| Compound | Space group | Method | Optical transition energy (median) [eV] |
|---|---|---|---|
| Xe | Im-3m | r2SCAN+D3(BJ) | 10.70 |